r2SCAN predicts that In₆RhBa (space group P4/mmm, #123) has a mass density of 7.37 g/cm3, a signed distance to the hull of all other phases (positive above) of 33 meV atom⁻¹, an E_coh per atom of 3.19 eV/atom and a DOS(EF) of 0.37 per eV per atom.

r2SCAN predicts that Hf₃C₂Sb (space group P6₃/mmc, #194) has a mass density of 12.04 g/cm3, a signed distance to the hull of all other phases (positive above) of 4 meV atom⁻¹, an E_coh per atom of 7.07 eV/atom and a DOS(EF) of 0.32 per eV per atom.

Measurements on NaBiSe2 (NaCl type, disordered cations, Fm-3m) find a density of 6.4 g/cm³ (powder, pycnometer). r²SCAN+rVV10 gives NaBiSe2 (space group R-3m) a mass density of 6.13 g/cm3, a signed distance to the hull of all other phases (positive above) of -77 meV atom⁻¹ and an E_coh per atom of 3.13 eV/atom.

r2SCAN gives Ag₂BaGeTe₄ (space group I222, #23) a mass density of 5.86 g/cm3, a signed distance to the hull of all other phases (positive above) of 9 meV atom⁻¹, an E_coh per atom of 3.21 eV/atom and a DOS(EF) of 0.04 per eV per atom.

r2SCAN predicts that Hf₂SiAs₃ (space group P-4m2, #115) has a mass density of 9.33 g/cm3, a signed distance to the hull of all other phases (positive above) of 11 meV atom⁻¹, an E_coh per atom of 5.13 eV/atom and a DOS(EF) of 0.27 per eV per atom.

r2SCAN predicts that CaCu2O3 (space group Pmmn) has a mass density of 4.89 g/cm3, a signed distance to the hull of all other phases (positive above) of 36 meV atom⁻¹ and an E_coh per atom of 4.63 eV/atom.

r²SCAN+U gives FeNaAs₂O₇ (space group P2₁/c, #14) a mass density of 3.99 g/cm3 and a signed distance to the hull of all other phases (positive above) of -9 meV atom⁻¹.

r2SCAN gives double perovskite RhZnLa₂O₆ a mass density of 7.22 g/cm3, a signed distance to the hull of all other phases (positive above) of -9 meV atom⁻¹ and an E_coh per atom of 5.67 eV/atom.